We ran harmonic transition-state theory on rev-vdW-DF2 on the bond scission of adsorbed CCHCHCHCCHO that gives CCCHCHCCHO* and H* on molybdenum (111) (remark: this method missed its lab check on barriers) and found that its log10(kf/s⁻¹) at 200 °C is 11.4, its log10(kf/s⁻¹) at 300 °C is 11.7, its log10(kf/s⁻¹) at 400 °C is 11.9 and its log10 of the reverse reaction rate per site in s⁻¹ at unit coverages and 300 °C is 4.5.
When the reaction Rh(hfac)(CO)2* → Rh(CF3C(O)CC(CF3)O)(CO)2* + H* on Rh(211) (hfac: hexafluoroacetylacetonate) is calculated with harmonic transition-state theory on rev-vdW-DF2 (remark: this method missed its lab check on barriers), the log10(kf/s⁻¹) at 200 °C is 1.0, the log10(kf/s⁻¹) at 300 °C is 3.1, the log10(kf/s⁻¹) at 400 °C is 4.6, the log10 of the reverse reaction rate per site in s⁻¹ at unit coverages and 300 °C is 0.9 and the log10 of the reactive sticking probability at 300 °C is 0.0.
When the reaction Ta(N(CH3)2)2(NH2)* → Ta(N(CH3)2)2* + NH2* on N-terminated ε-TaN(10-11) is calculated with harmonic transition-state theory on optB88-vdW//rev-vdW-DF2 (remark: the same calculation in rev-vdW-DF2 missed its lab check on barriers), the log10(kf/s⁻¹) at 200 °C is 5.2, the log10(kf/s⁻¹) at 300 °C is 6.6, the log10(kf/s⁻¹) at 400 °C is 7.6 and the log10 of the reverse reaction rate per site in s⁻¹ at unit coverages and 300 °C is 2.4.
When HCl* dissociation into Cl* and H* on O-precovered, Si-terminated tetragonal MoSi2(112) (14.5 O/nm²) (surface cell area 1.24 nm²) is calculated with harmonic transition-state theory on optB88-vdW//rev-vdW-DF2 (remark: the same calculation in rev-vdW-DF2 missed its lab check on clean surfaces' barriers; the surface itself rearranges; the layer has a lower arrangement that the search missed; the layer rearranges into a higher form than its reference, and a lower one may exist; may include a further rebuilding of the surface), the log10(kf/s⁻¹) at 200 °C is 6.9, the log10(kf/s⁻¹) at 300 °C is 7.6 and the log10(kf/s⁻¹) at 400 °C is 8.2.
We ran harmonic transition-state theory on RPBE//rev-vdW-DF2 on C2H6(ads) → 2 CH3(ads) on CoSi2(110) with Co/Si termination (remark: the reactant is unbound in this method, so this means little) and found that its log10(kf/s⁻¹) at 200 °C is -17.6, its log10(kf/s⁻¹) at 300 °C is -12.6 and its log10(kf/s⁻¹) at 400 °C is -9.0.
When H abstraction from H2O2* by Me-amd* yielding OOH* and HMe-amd* on the (111) surface of iridium (HMe-amd: N,N'-dimethylacetamidine, Me-amd: N,N'-dimethylacetamidinate) is calculated with harmonic transition-state theory on optB88-vdW//rev-vdW-DF2 (remark: the same calculation in rev-vdW-DF2 missed its lab check on barriers), the base-10 logarithm of the per-site forward rate constant in s⁻¹ at 200 °C and unit coverages is 9.9, the base-10 logarithm of the per-site forward rate constant in s⁻¹ at 300 °C and unit coverages is 10.2 and the base-10 logarithm of the per-site forward rate constant in s⁻¹ at 400 °C and unit coverages is 10.5.
We ran harmonic transition-state theory on optB88-vdW//rev-vdW-DF2 on the bond scission of adsorbed CHOH that gives COH* and H* on ruthenium (10-15) (remark: the same calculation in rev-vdW-DF2 missed its lab check on barriers) and found that its log10(kf/s⁻¹) at 200 °C is 9.6, its log10(kf/s⁻¹) at 300 °C is 10.3, its log10(kf/s⁻¹) at 400 °C is 10.7 and its log10 of the reverse reaction rate per site in s⁻¹ at unit coverages and 300 °C is 5.2.
We ran harmonic transition-state theory on optB88-vdW//rev-vdW-DF2 on dissociation of adsorbed AlCl3F into adsorbed AlCl2F and an adsorbed Cl atom on Al-terminated γ-TiAl(110) (remark: the same calculation in rev-vdW-DF2 missed its lab check on barriers) and found that its log10(kf/s⁻¹) at 200 °C is 12.4, its log10(kf/s⁻¹) at 300 °C is 12.4, its log10(kf/s⁻¹) at 400 °C is 12.4 and its log10 of the reverse reaction rate per site in s⁻¹ at unit coverages and 300 °C is 10.1.